| Compound | Symmetry | Case | Functional | Remark | Result |
|---|---|---|---|---|---|
| HfZrTaSe6 | Cm, no. 8 | in the unit cell of HfZrTaS6 | HISS | - | DOS near EF (about ±0.2 eV) 0.212 states/eV per atom |
| RbTaF6 | R-3m, no. 166 | - | OFR2 | doubtful | effective mass of electrons 6.76 mₑ |
| CsNa2AsO4 | I-42m, no. 121 | - | r2SCAN meta-GGA | - | E_form -1.88 eV atom⁻¹ |
| NaIn3As2Se2 | P-4m2, no. 115 | - | SG4 | - | B0 39 GPa |
| C4H10Br2CuN10 | P-1 | at 8 GPa | r2SCAN+D3(BJ) | - | lowest ω_opt(Γ) (< 0 if imaginary) 78.15 cm^-1 |
| FeIr9Cu2 | P4/mmm, no. 123 | - | r2SCAN meta-GGA | - | calculated band-gap energy 0.00 eV |
| USn | Pm-3m | - | SevenNet-l3i5 (machine-learned potential) | - | E_form 0.06 eV atom⁻¹ |
| RuFeIr6 | P4/mmm, no. 123 | - | PET-OMat-S (machine-learned potential) | - | G_VRH 191.2 GPa; Hill-averaged Young's modulus 454.9 GPa; Poisson's ratio (Voigt–Reuss–Hill average) 0.190; longitudinal sound velocity vl (polycrystalline) 5.092 km s⁻¹; transverse elastic wave velocity in the polycrystal 3.151 km s⁻¹; elastic-constant Debye temperature TD 428.0 K |
| C2As2F12N2Te4 | P21/c, no. 14 | at p = 1 GPa | HSE06+D3(BJ) | - | calculated minimum direct band gap 2.052 eV |
| Ca3Fe2O5Br2 | I4/mmm, no. 139 | - | r2SCAN meta-GGA | - | ρ 4.079 g/cm³; ⟨dNN⟩ 2.262 angstrom; lattice constant a 3.866 angstrom; cell parameter along the c axis 25.70 angstrom; avg. NN distance at the Br site (14 neighbors) 3.466 angstrom |
| PbHg3Te4 | Amm2 | Amm2 order | DFT (PBEsol) | - | atomic volume 37.4 A^3/atom |
| Al2Te5 | C2/c, no. 15 | - | r2SCAN+rVV10 | - | E_form -0.38 eV atom⁻¹ |